Calculations on tetragonal Li2MgHgAs2 (P-4m2) with PBEsol yield a bulk modulus B of 50 GPa.
With LDA, we obtain for rhombohedral VPbO2 (R-3m) (uniaxial strain ε = -2% along [11-20]) a D(E) averaged from about 0.2 eV below to about 0.2 eV above EF of 0.897 states/eV per atom, a ⟨vF⟩ of 2.304 10⁵ m/s, a spin polarization near EF of 89.18 % and a largest on-site spin moment of 1.661 μB.
With PET-MAD-S 1.6 (machine-learned potential), we obtain for rhombohedral Hg2SeTe (R3m) a softest optical mode frequency at q = 0 (negative if unstable) of 13.62 cm⁻¹.
With r2SCAN, we obtain for ScGaAl2N4 (P4mm) (remark: doubtful) an average electron effective mass of 0.28 mₑ.
Calculations on KRhO2 (P63/mmc) with r2SCAN yield a softest optical mode frequency at q = 0 (negative if unstable) of 68.37 cm⁻¹, a mean κ_lat (T = 300 K) of 36.75 W/(m K), a phonon thermal conductivity κph in the plane normal to c at 300 K of 50.64 W/(m K), a lattice thermal conductivity κL along c at 300 K of 8.963 W/(m K) and a directionally averaged lattice thermal conductivity at 300 K without isotope scattering of 38.32 W/(m K).
With DD-r2SCANH, we obtain for rhombohedral ScAs3S6 (R3m) (keeping the ScAs3Se6 lattice) a theoretical Eg of 1.0 eV.
With MACE-MPA-0 (machine-learned potential), we obtain for orthorhombic cobalt monosilicide (CoSi) (Pnma) (-1.2% (001) biaxial strain) a cell volume per atom of 11 A^3/atom.
With PBEsol+DMFT, we obtain for tetragonal niobium(IV) fluoride (NbF4) (I4/mmm) (+2% [100] uniaxial strain, lateral dimensions fixed) a maximum PM-phase persistent d-shell moment of 0.949 μB and a maximum equal-time d-shell moment of 1.354 μB.
With PBEsol, we obtain for monoclinic Li2SiS3 (Cc) a heat of formation of -1.1 eV per atom.
With LDA, we obtain for triclinic Ag2GaBSeS3 (P1) an average electron effective mass of 0.18 mₑ.
Calculations on NbTeS (P2/m) with LDA (remark: doubtful: it includes the strain energy of another functional's geometry) yield a ΔE_mix vs. P-3m1 NbTe2 and P-3m1 NbS2 of -10.47 meV per atom.
With PBEsol, we obtain for trigonal Ti3C2N (P-3m1) (uniaxial strain ε = +0.8% along [1-100]) a D(E) averaged from about 0.2 eV below to about 0.2 eV above EF of 0.235 states/eV per atom, a strain energy per atom of 0.953 meV per atom and an applied uniaxial stress (σ > 0 for tension) of 3.915 GPa.
Calculations on hexagonal BaAuAs (P63/mmc) with PET-OMAD-S (machine-learned potential) yield a cell volume per atom of 27 A^3/atom.
Calculations on tetragonal Sb3O4I (P4/mmm) with HSE06 (remark: doubtful: it includes the strain energy of another functional's geometry) yield a heat of formation of -0.9 eV per atom.
With PET-OMat-S (machine-learned potential), we obtain for orthorhombic Gd2MnFe2 (Immm) a softest optical mode frequency at q = 0 (negative if unstable) of 85.35 cm⁻¹.
Calculations on hexagonal Gd2Cu2GeSn (P-6m2) with PBEsol (remark: without LO-TO splitting) yield a highest Γ-point phonon frequency of 238 cm⁻¹.